Calculations on the point defect V_{In} in cubic indium oxide (S = 3/2 center of charge +2 and roughly C2 symmetry, on the In site coordinated by 6 O at 2.19 Å on average) with r2SCAN on HSE06 geometries (remark: a lower, rearranged state exists; the state is in doubt; the ground state is unsure) yield a total indium spin population of -0.05 electrons and a total oxygen spin population of 3.05 electrons. Calculations on the O atom (of those within 4 Å) whose 1s level changes most at an O vacancy holding one H (charge +1) in low-density a-InGaZnO4 (ρ = 4.75 g/cm³) with LAK on r2SCAN geometries (remark: such values missed their lab check; a learned potential made the glass; some sites include a lasting rearrangement of the glass) yield a ¹⁷O C_Q magnitude (mean of 23 sites) of 3.67 MHz, a smallest absolute ¹⁷O quadrupole coupling constant C_Q among 23 sites of 1.55 MHz, a maximum magnitude of the ¹⁷O quadrupolar coupling constant C_Q over 23 sites of 5.55 MHz, a ¹⁷O NQCC (C_Q) magnitude scatter (1σ, N = 23 sites) of 1.33 MHz, a mean absolute nuclear quadrupole coupling constant C_Q of oxygen-17 across the 3 sites bonded to 2 indium and 1 gallium neighbours of 5.06 MHz and a size of the quadrupole coupling C_Q of ¹⁷O (mean over the 3 sites where it's bonded to 2 In, 1 Ga and 1 Zn) of 2.74 MHz. Calculations on the gas-phase EI fragmentation pathway N2O + e⁻ → NO + N⁺ + 2e⁻ (parent molecule: nitrous oxide) with CCSD(T)//ωB97X-D3(BJ) yield a thermodynamic threshold energy at 0 K of 19.29 eV. With rev-vdW-DF2, we obtain for BH2Cl adsorbed on Cu(111) (remark: this method missed its lab check) an adsorption energy, with more negative values meaning stronger binding of -1.01 eV and a formation energy relative to BH3(g), HCl(g) and H2(g) of -1.96 eV. With r²SCAN, we obtain for O vacancy in the vicinity of the a-InGa3Zn2O8/a-HfO2 interface (a-InGa3Zn2O8 side, 1.7 Å from interface 2, local coordination 2 Ga + 1 In + 1 Zn) (remark: one site in one model; shallow levels aren't counted; a nearby site is lower; a lower state of another sort isn't counted; a lower structure may be missing) an equilibrium charge state over the entire bandgap of amorphous InGa3Zn2O8 of 2 e. With transition-state theory on PBEsol with r2SCAN+rVV10's prefactor, we obtain for a single platinum adatom on the hydrogen-terminated (111) surface of silicon (one hydrogen atom per top-layer atom) (remark: the same calculation in r2SCAN+rVV10 missed its lab check on barriers; it lies within the top layers, so is no ordinary adatom) a jump rate per path along the easiest diffusion direction at 25 °C of 0.0045 s⁻¹, a jump rate per path along the easiest diffusion direction at 100 °C of 3.8 s⁻¹, a jump rate per path along the easiest diffusion direction at 250 °C of 8200 s⁻¹ and a jump rate per path along the easiest diffusion direction at 400 °C of 580000 s⁻¹. With r²SCAN, we obtain for N on O's site in amorphous In-Ga-Zn oxide (In:Ga:Zn = 2:3:1) (at an O site originally bonded to Ga at 1.81 Å, Ga at 1.87 Å, In at 2.25 Å) (remark: a learned potential made the glass; not checked against measurements, and a related check on crystals missed; the RPA puts such levels lower in energy; one site in one model) an Ec − ε(+1/-1) of 1.01 eV. Calculations on bis(ethylcyclopentadienyl)ruthenium adsorbed on a full inhibitor layer of hexamethyldisilazane (bound by SiMe3(NHSiMe3) + H* → SiC3H9* + SiC3H11N; 0.7 per nm²) on methylated amorphous SiO2 with 2.8 Si-CH3/nm² and 1.4 OH/nm² (model of SiOCH) (1.45 nm² surface unit cell) with transition-state theory on optB88-vdW//r2SCAN+rVV10 (remark: not checked against measurements; one patch of a glass that a learned potential made; the slab may have a lower form; with estimated vibrations) yield an activation energy of non-dissociative desorption at 250 °C (Arrhenius) of 0.85 eV, a log10(k_des/s⁻¹) for molecular desorption at 150 °C of 8.0, a log10(k_des/s⁻¹) for molecular desorption at 250 °C of 10.0 and a log10(k_des/s⁻¹) for molecular desorption at 350 °C of 11.3. Calculations on a 5-layer stack of WSe2 in AbA BcB AbA BcB CbC stacking (sites lettered from the bottom, anions in capitals) with LDA (remark: not checked against measurements) yield an a (constrained to the monolayer lattice constant aML) of 3.252 angstrom, a potential step ΔV (upper minus lower vacuum) of -66.4 mV and an OOP 2D polarization (positive when pointing up) of -0.588 pC/m. With r2SCAN+rVV10, we obtain for wurtzite AlN alloyed with B at 25% of the cation sites (zero external stress, single Al36B12N48 SQS cell, concerted ferroelectric switching via layered hexagonal geometry) (remark: not checked against measurements) a polarization switching barrier of 300.6 meV per formula unit and a total energy change on polarization reversal with the dopant configuration frozen of -2.3 meV per formula unit. Calculations on the gas-phase ligand exchange Si(CH3)3(N(CH3)2) + Al(CH3)3 → Si(CH3)4 + Al(N(CH3)2)(CH3)2 with transition-state theory with Eckart tunneling on PW6B95-D3(BJ)//ωB97X-D3(BJ) (remark: not checked against measurements) yield a log10 rate constant (cm3 molecule-1 s-1, 100 °C, high-P limit) of -25.9, a log10 rate constant (cm3 molecule-1 s-1, 200 °C, high-P limit) of -24.0, a log10 rate constant (cm3 molecule-1 s-1, 300 °C, high-P limit) of -22.8 and a log10 rate constant (cm3 molecule-1 s-1, 400 °C, high-P limit) of -21.9. With HSE06 ΔSCF on r2SCAN geometries, we obtain for an In atom (neighbours O at 2.06, 2.07, 2.15, 2.21 and 2.38 Å; nearest metal In at 3.19 Å; 2.61 Å from the defect) at an O vacancy (charge +2; the missing O was bonded to 3 In and 1 Ga; nearest metals Ga at 2.1 Å, In at 2.2 Å, In at 2.6 Å, In at 2.6 Å and Ga at 3.3 Å) in amorphous oxide of In and Ga in the atomic ratio 2:1 (remark: not checked against measurements; a learned potential made the glass; without the cell's charged background, about 0.2 eV higher per unit of positive charge) an In 3d core-level shift (CLS) from the mean In binding energy in the pristine film of 0.79 eV.